Q: What does PBE+D3(BJ) give for the rhombohedral ordered Ga0.2Al0.8P(11-20) surface (#160) (5.8 Å slab)?
A: The calculated minimum direct band gap is 0.510 eV.